Simulation summary

When YCu₃P₂ in P3̄m1, #164 is calculated with PET-OMAD-S (machine-learned potential), the elastic stiffness c11 is 213.2 GPa, the elastic stiffness c12 is 104.0 GPa, the elastic stiffness c13 is 69.97 GPa, the elastic stiffness c33 is 155.6 GPa and the elastic stiffness c44 is 21.88 GPa.

When AlIn3N2PAs in P1 is calculated with PET-MAD-S 1.6 (machine-learned potential), the lowest q = 0 optical phonon frequency ν_opt (minus sign if imaginary) is 83.69 cm-1.